{"formula": "Ag3Hg2In3Te2Se6", "sg": "P1", "xc": "DFT-r2SCAN", "E_form [eV/atom]": -0.42}